HSE06 hybrid DFT gives Al4MoNi2Ti in Pmm2 a computed band gap of 0.00 eV.
rVV10 predicts that C20H18F2N2O4 in P-1 (at 1 GPa) (remark: without LO-TO splitting) has a highest zone-center phonon of 3178 cm-1.
r2SCAN+D3(BJ) predicts that S3Se5Ti3Zr in Cm (at 4 GPa) has a lattice constant a of 23.40 Å, a lattice constant b of 3.496 Å, a lattice constant c of 6.050 Å, a density of 5.040 g/cm³, a mean distance to the nearest neighbour of 2.469 Å and a shortest distance from S to its first shell of neighbours of 2.402 Å.
HSE06 hybrid DFT predicts that AgAl2CuSe4 in I-42m has a computed band gap of 1.76 eV.